{"compound": "hydrogenated amorphous silicon carbonitride (a-SiCN:H, 21 at.% H, Si₄₆N₃₂C₂₆H₂₈ cell)", "system": "one NH3 molecule, most stable site in a single supercell, center 2.33 Å from the nearest unperturbed host atom, shortest guest–host distance d(N–H) = 2.18 Å", "method": "r²SCAN on r²SCAN+rVV10 geometries", "remark": "not checked against measurements; the glass is a bond-switching model; for the intact gas, which may also react with the glass", "solution energy E_sol (gas-phase reference, negative = bound) [eV]": -0.47}
{"compound": "atomic Al adsorbed on Al/Sc-terminated Al3Sc(111) precovered with 16.4 Al per nm²", "system": "surface cell area 1.16 nm²", "method": "RPBE//rev-vdW-DF2", "remark": "the same calculation in rev-vdW-DF2 missed its lab check on clean surfaces; the surface itself rearranges; the layer rearranges into a lower form than its reference; an adsorbed state may be short-lived", "formation energy against Al(s) [eV]": 0.27, "shift in adsorption energy vs. the clean surface (positive if weaker) [eV]": 0.17}